Calculated properties

| Crystal | Symmetry | System | Method | Remark | Result |
|---|---|---|---|---|---|
| HfZrO4 | Pc | C on O's site next to Mg on Hf's site, polar orthorhombic phase, Hf and Zr in alternate (001) planes, charge -1, at a 3-fold site of O, C1 symmetry, local vibrational mode: the only one, mainly a stretch of O-C | r²SCAN | its lab check passed, but had no case like this | harmonic wavenumber 1000 cm-1; harmonic wavenumber (¹³C in place of ¹²C at the defect's C) 976 cm-1; harmonic wavenumber (¹⁸O in place of ¹⁶O at an O 1.41 Å from the defect's C) 981 cm-1 |
| SiO2(101) (α-cristobalite, 4.9 single silanols/nm²) | - | band of the rock of CH3 bonded to Si (mixed with the antisymmetric Si-C stretch of CH3 bonded to Si; the 3rd highest in wavenumber of 3 such; 2 modes per cell) at the reacting site before the step O-SiMe3* + HfCl4 → O-HfCl3* + SiMe3Cl (earlier: SiMe3(NMe2) binds at O-H and loses NMe2 as HNMe2), cell covering 1.6 square nanometres | r²SCAN+rVV10 | such values missed their lab check in r2SCAN+rVV10; less sure, as it couples to atoms that were held | harmonic wavenumber (intensity-weighted mean) 666 cm-1; harmonic wavenumber with D in place of H 502 cm-1 |
| bare GaN(10-10) surface | - | band of the rock of CH3 bonded to N (mixed with the antisymmetric N-C stretch of CH3 bonded to N; the 2nd highest in wavenumber of 3 such; 10 modes per cell) at the reacting site after the step Hf(NMe2)4 → Hf(NMe2)3* + NMe2*, cell covering 1.0 square nanometres | rev-vdW-DF2 | the product may have lower forms | harmonic wavenumber (intensity-weighted mean) 1111 cm-1 |
| otherwise H-covered Si(110) | - | band of the bend of SiH bonded to three Si (the lower in wavenumber of 2 such; 2 modes per cell) at the reacting site after the step Ge2H6(g) → GeH3* + GeH3* (at two bonded surface atoms (bare Ge and bare Ge)), 1.3 nm² cell | rev-vdW-DF2 | the product may have lower forms | harmonic wavenumber (intensity-weighted mean) 590 cm-1 |